Simulation summary

Cr3KS5 [C2/m, no. 12]
functional: r²SCAN
average volume per atom: 19 A^3/atom

AlFe3Li4O8 [P-4m2, no. 115]
functional: HSE
maximum local magnetic moment: 3.99 Bohr magnetons
saturation magnetization: 0.00 T
energy advantage of parallel spin alignment over the best alternative arrangement: -171 meV per magnetic atom

WVC [P3m1, no. 156], double counting: fixed, bands: r2scan, kelvin: 600
functional: r2SCAN+DMFT at 600 K with a fixed double counting
magnetic-ion contribution to the states at the poorer edge of the DMFT gap (0 if there is no gap or a wide band sets it): 0.00 %

NiYC [P4_2/mmc, no. 131], compare: mixture
functional: RPBE against the same mixture relaxed again
RPBE formation energy with respect to the mixture of competing phases: -34 meV per atom

Li2FeC2O6 [P2_1/c, no. 14]
functional: HSE
calculated minimum direct energy gap: 4.27 eV

AlSiCN [Pmm2, no. 25]
functional: derived from diffusion Monte Carlo on cohesion (with LDA's fixed nodes) and from the RPA on formation and cohesion (on r2SCAN's orbitals)
RPA underestimate of E_coh: 0.27 eV atom⁻¹

AlCuNi [Cmcm, no. 63], (010) surface, without spin polarization
functional: r²SCAN
γ_surf: 1.9 J m⁻²

ZnZr2N [P6_3/mmc, no. 194]
functional: r²SCAN
theoretical density: 6.67 g/cm³
formation energy with respect to competing phases: 113 meV per atom
cohesive energy per atom: 5.47 eV atom⁻¹
Fermi-level density of states: 0.38 per eV per atom

ZnSr [Pnma, no. 62]
functional: r²SCAN
remark: the magnetic order is undecided
magnitude of the spin polarization at the Fermi level: 3 %

ordered AlSb0.5As0.5 [P-4m2, no. 115]
functional: derived from G0W0 from HSE06
G₀W₀ quasiparticle gap opening relative to HSE06: 0.39 eV

IrFe2 [I4/mmm, no. 139]
functional: r²SCAN
ΔE_f: -0.2 eV atom⁻¹

orthorhombic NiGe [Pnma], (101) surface, no spin
functional: r²SCAN
γ_surf: 1.5 J m⁻²

Tl3BS3 [P21/m]
functional: HSE
calculated E_gap: 1.5 eV

ordered MgTe0.75Se0.25 [P-4m2, no. 115]
functional: r²SCAN
average volume per atom: 32 A^3/atom

VLi2OF4 [Cmcm, no. 63]
functional: the RPA on the spins' coupling (on r2SCAN+U's orbitals)
remark: too small to rank the orders
E_AFM − E_FM (RPA): 0.0 meV per magnetic atom

Sc5Ge3 [P6_3/mcm, no. 193], (0001) surface
functional: r²SCAN
work function: 2.6 eV

vysotskite (PdS) [P42/m]
functional: r²SCAN
net magnetization: 0.0 μB per atom

Hf6CoGa2 [P-62m]
functional: the RPA on formation and cohesion (on r2SCAN's orbitals)
remark: from ferromagnetic hcp Co
RPA-calculated E_form: -0.36 eV atom⁻¹

BeTa2 [I4/mcm, no. 140]
functional: r2SCAN+DMFT at 600 K with a fixed double counting, paramagnetic
calculated paramagnetic-phase band gap from dynamical mean-field theory: 0.0 eV
DMFT mass renormalization: 1.06
instantaneous on-site magnetic moment m_inst (DMFT): 1.695 Bohr magnetons

CaIn [I4/mmm]
functional: the RPA on formation and cohesion (on r2SCAN's orbitals)
remark: from fcc In
RPA-calculated E_form: -0.447 eV atom⁻¹

CaGeN2 [I-42d, no. 122]
functional: r²SCAN
average volume per atom: 13 A^3/atom

V4LiO5F7 [P1, no. 1]
functional: r2SCAN+U
remark: the magnetic order is undecided
net magnetization: 0.2 μB per atom

V4CaO6 [P2_1/m, no. 11]
functional: r2SCAN+U
average volume per atom: 10 A^3/atom

Ga3Fe7 [C2/m, no. 12]
functional: r²SCAN
average volume per atom: 12 A^3/atom

Sm4Co3Ga16 [P4/mmm]
functional: r²SCAN
remark: 4f levels left out
calculated E_gap: 0.0 eV

K2GeOS2 [P2_1/c, no. 14]
functional: HSE
calculated E_gap: 3.8 eV

WCaO4 [I4_1/a, no. 88]
functional: G0W0 from r2SCAN, before the exciton
calculated E_g (G0W0, no excitonic correction): 6.57 eV

KCuPO4·H2O [P21/c]
functional: r2SCAN+U
calculated minimum direct energy gap: 2.38 eV

HfZr3O8 [I-42m]
functional: r²SCAN
calculated E_gap: 4.7 eV

Ca2Ba2P2O [I4/mmm, no. 139]
functional: r2SCAN+rVV10
shear elastic modulus: 36 GPa
E-modulus: 88 GPa

Ir3Fe2 [I4/mmm, no. 139], double counting: fixed, kelvin: 600
functional: r2SCAN+DMFT at 600 K with a fixed double counting
magnetic-ion contribution to the states at the poorer edge of the DMFT gap (0 if there is no gap or a wide band sets it): 0.00 %

CaNi4B [P6/mmm]
functional: GGA-PBEsol
shear elastic modulus: 69 GPa
E-modulus: 181 GPa